First-principles data

DFT-PBE run on Hf4IrNi (space group F-43m) finished: E_f = -0.56 eV per atom
SevenNet-0 (machine-learned potential) run on Br6 Ca1 Rb2 Sr1 (space group P21/c) finished: E_f = -2.09 eV per atom
LAK run on C3 Ge5 (space group Pmm2) (remark: doubtful: it includes the strain energy of another functional's geometry) finished: E_f = 0.58 eV per atom
DFT-PBE run on Br1 Mn2 N1 (space group R-3m) (remark: not the ground state) finished: E_f = -0.06 eV per atom
DFT-PBEsol run on AgTaS3 (space group R3c) finished: E_f = -0.58 eV per atom
PBE+U run on Ca1 F5 Fe1 (space group P21/c) finished: E_f = -3.36 eV per atom
MACE-MPA-0 (machine-learned potential) run on In1 O3 Sc1 (space group R3c) finished: E_f = -2.68 eV per atom
PET-OMAD-S (machine-learned potential) run on MgZr2N3Br (space group P4/mmm) finished: E_f = -1.48 eV per atom
DFT (LDA) run on C2 Hf1 Si1 (space group P3m1) (remark: doubtful: it includes the strain energy of another functional's geometry) finished: E_f = -0.05 eV per atom
PET-OMat-S (machine-learned potential) run on FeSe2 (space group P63/mmc) (remark: doubtful: it includes the strain energy of another functional's geometry) finished: E_f = -0.18 eV per atom [experiment: FeSe2 (phase not stated): formation enthalpy -0.3755 eV/atom (298.15 K, derived from measured decomposition enthalpy at 857 K, decomposition calorimetry)]
WC run on ordered CdSe0.5Te0.5 (space group R3m) finished: E_f = -0.44 eV per atom
DFT-r2SCAN run on InAl3N4 (space group P3m1) (remark: doubtful: it includes the strain energy of another functional's geometry) finished: E_f = -1.20 eV per atom
DFT-r2SCAN run on Hg1 S3 Te1 Zn3 (space group Cm) finished: E_f = -0.63 eV per atom
PBE+D3(BJ) run on I5 Zr1 (space group Cmcm) finished: E_f = -0.95 eV per atom
DFT-r2SCAN run on Ta3GeO8 (space group I-42m) (remark: doubtful: it includes the strain energy of another functional's geometry) finished: E_f = -2.50 eV per atom
LAK run on Mn2 Si2 Y1 (space group I4/mmm) (remark: doubtful: it includes the strain energy of another functional's geometry) finished: E_f = -0.42 eV per atom
MACE-MPA-0+D3(BJ) (machine-learned potential) run on ordered BiTe0.5Se0.5 (space group P3m1) finished: E_f = -0.30 eV per atom
DFT (LDA) run on Ag3 Mg2 Zn1 (space group R-3m) (remark: doubtful: it includes the strain energy of another functional's geometry) finished: E_f = -0.14 eV per atom
DFT-PBE run on zirconium orthogermanate (space group P-4m2) (remark: doubtful: it includes the strain energy of another functional's geometry) finished: E_f = -2.28 eV per atom
SevenNet-0 (machine-learned potential) run on ordered Mg0.75Hg0.25O (space group P2/m) finished: E_f = -1.99 eV per atom
r2SCAN+rVV10 run on Sb3B5N8 (space group Pmm2) (remark: doubtful: it includes the strain energy of another functional's geometry) finished: E_f = 0.01 eV per atom
DFT-PBEsol run on Ag1 F3 Mn1 (space group Pm-3m) (remark: not the ground state) finished: E_f = -1.65 eV per atom
DFT-PBEsol run on TaNbC (space group P3m1) finished: E_f = -0.61 eV per atom
DFT (LDA) run on Al3 Ga3 Ni2 Pt2 (space group Pm) (remark: doubtful: it includes the strain energy of another functional's geometry) finished: E_f = -0.66 eV per atom
MACE-MPA-0 (machine-learned potential) run on B5 C1 La1 (space group P4mm) finished: E_f = -0.49 eV per atom
SevenNet-0 (machine-learned potential) run on La1 O12 Pb3 Ta3 (space group R3m) finished: E_f = -2.45 eV per atom
PET-OMAD-S (machine-learned potential) run on Al1 Ga2 In2 Sb5 (space group C2221) finished: E_f = -0.09 eV per atom
optB88-vdW run on S1 Se1 Si1 (space group P3m1) finished: E_f = -0.45 eV per atom
PBEsol+SOC run on Pb2 S2 Te1 Zn1 (space group I4mm) (remark: doubtful: it includes the strain energy of another functional's geometry) finished: E_f = -0.23 eV per atom
DFT-r2SCAN run on Mo1 O6 Ta3 (space group R3) finished: E_f = -2.19 eV per atom
DFT-r2SCAN run on Ga6 La1 Pd1 (space group P4/mmm) (remark: doubtful: it includes the strain energy of another functional's geometry) finished: E_f = -0.58 eV per atom
MACE-MPA-0 (machine-learned potential) run on N8 Si3 Zr3 (space group Pm) finished: E_f = -1.10 eV per atom